Simulation summary

DFT-LDA run on 2H-copper(I) aluminate [P6₃/mmc], Bi substituting for Cu, 1 in every 8 substituted (remark: doubtful: it includes the strain energy of another functional's geometry) finished: ΔE_sub = 1.1 eV
hybrid DFT (HSE06) run on hexagonal Au₂ZnGa₂ [P6₃/mmc], Ag substituting for Au, 1 in every 12 substituted finished: ΔE_sub = 0.8 eV
PET-OMat-S+D3(BJ) (machine-learned potential) run on monoclinic KEuPdO₃ [C2/m], Hf substituting for Eu, 1 in every 6 substituted finished: ΔE_sub = -2.2 eV
r²SCAN+D3(BJ) run on Hf3PtS8 [C2/m], Bi substituting for S (site 3 of 4), 1 in 24 finished: ΔE_sub = 2.6 eV
DFT (r2SCAN) run on trigonal CsRbCd₂Sb₂ [P3̄m1], Bi substituting for Sb, 1 in every 8 substituted finished: ΔE_sub = 0.3 eV
BEEF-vdW run on μ-phase Ta₇Ni₆, Nb substituting for Ta (15-fold site), 1 in every 28 substituted (remark: doubtful: it includes the strain energy of another functional's geometry) finished: ΔE_sub = 0.1 eV
DFT (r2SCAN) run on monoclinic V₅S₈ (pentavanadium octasulfide) [C2/m], Te substituting for S (site 2 of 3), 1 in every 16 substituted (remark: doubtful: the cells may be in different spin or electronic states, so their differences needn't come from the stated change) finished: ΔE_sub = 1.3 eV
vdW-DF3-opt1 run on titanium aluminum carbide 312 MAX phase, Au substituting for Al, 1 in every 8 substituted (remark: doubtful: it includes the strain energy of another functional's geometry) finished: ΔE_sub = 0.2 eV
r²SCAN+rVV10 run on hexagonal Co₃Si [P6₃/mmc], Re substituting for Co, 1 in every 18 substituted finished: ΔE_sub = 0.5 eV
rev-vdW-DF2 run on rhombohedral Y₈CGe₃Te₄ [R3̄m], Sb substituting for Ge, 1 in every 6 substituted (remark: doubtful: it includes the strain energy of another functional's geometry) finished: ΔE_sub = -0.5 eV
DFT (PBEsol) run on MnGaGe [P4/nmm], Rh substituting for Ge, 1 in 8 finished: ΔE_sub = -0.2 eV
DFT (r2SCAN) run on tetragonal Ru₄NiAl₅ [P4/mmm], Cu substituting for Ni, 1 in every 4 substituted finished: ΔE_sub = 0.6 eV
DFT-LDA run on cubic ordered Mg₀.₂₅Zn₀.₇₅S [P4̄3m], Cl substituting for S, 1 in every 16 substituted (remark: doubtful: it includes the strain energy of another functional's geometry) finished: ΔE_sub = 1.7 eV
AM05 run on In2Ga3Sb5 [F222], Sn substituting for Sb (next to 4 Ga and 2 Sb), 1 in 15 (remark: doubtful: it includes the strain energy of another functional's geometry) finished: ΔE_sub = 0.1 eV
r²SCAN+rVV10 run on alpha-nickel molybdate, In substituting for Ni (site 2 of 2), 1 in every 4 substituted finished: ΔE_sub = 0.2 eV
DFT (r2SCAN) run on Ti4Ga5Sn [P4/m], Hg substituting for Ga (next to 5 Ga, 1 Sn and 6 Ti), 1 in 15 finished: ΔE_sub = 1.0 eV
DFT (PBEsol) run on La2PdZnAs2O2 [P-4m2], Se substituting for As, 1 in 8 finished: ΔE_sub = -0.8 eV
MACE-MPA-0 (machine-learned potential) run on rhombohedral Hf₂CSn [R3̄m], vanadium substituting for Hf, 1 in every 14 substituted finished: ΔE_sub = 1.1 eV
r²SCAN+SOC run on spinel titanium(IV) sulfide, Rh substituting for Ti, 1 in every 16 substituted (remark: doubtful: it includes the strain energy of another functional's geometry) finished: ΔE_sub = 3.4 eV
rMS-RPBEl run on tetragonal ZnSiSb₂ [I4̄2d], Se substituting for Sb, 1 in every 32 substituted (remark: doubtful: it includes the strain energy of another functional's geometry) finished: ΔE_sub = 0.4 eV
DFT (r2SCAN) run on tetragonal Ni₂GaO₄ [I4₁/amd], Pt substituting for Ni, 1 in every 8 substituted finished: ΔE_sub = 1.1 eV
PET-OMat-S (machine-learned potential) run on cubic Rh₇Pt [Fm3̄m], Cu substituting for Pt, 1 in every 4 substituted finished: ΔE_sub = 0.5 eV
PET-OMat-S (machine-learned potential) run on AgInSe2 [R-3m], P substituting for In, 1 in 7 finished: ΔE_sub = 1.5 eV
SCAN+rVV10 run on Hf4ZrSe6Te4 [P3m1], Sb substituting for Te (site 2 of 4), 1 in 12 (remark: doubtful: it includes the strain energy of another functional's geometry) finished: ΔE_sub = 1.5 eV
DFT-LDA run on monoclinic In₅GaP₄Sb₂ [Cm], Pb substituting for In (site 2 of 5), 1 in every 15 substituted (remark: doubtful: it includes the strain energy of another functional's geometry) finished: ΔE_sub = 1.2 eV
hybrid DFT (HSE06) run on Ca2Ni4PAs3 [P-4m2], Se substituting for P, 1 in 4 finished: ΔE_sub = 0.2 eV
SevenNet-l3i5 (machine-learned potential) run on tetragonal MgSc₂InN [P4/mmm], O substituting for N, 1 in every 8 substituted finished: ΔE_sub = -2.3 eV
SevenNet-l3i5 (machine-learned potential) run on rocksalt indium monotelluride, Pt substituting for In, 1 in every 16 substituted finished: ΔE_sub = 0.3 eV
DFT (r2SCAN) run on hexagonal Zr₅Ga₃ [P6₃/mcm], vanadium substituting for Zr (8-fold site), 1 in every 20 substituted finished: ΔE_sub = 0.6 eV
r²SCAN+D3(BJ) run on monoclinic Ca₃Au₉Sn₂ [C2/m], Zr substituting for Ca (18-fold site), 1 in every 6 substituted (remark: doubtful) finished: ΔE_sub = 0.9 eV
hybrid DFT (HSE06) run on monoclinic PdGeSe₃ [C2/m], Si substituting for Ge, 1 in every 6 substituted (remark: doubtful: it includes the strain energy of another functional's geometry) finished: ΔE_sub = -0.6 eV
hybrid DFT (HSE06) run on tetragonal Sn₅Ge₇ [P4̄m2], Ga substituting for Ge (site 4 of 4), 1 in every 14 substituted finished: ΔE_sub = 0.1 eV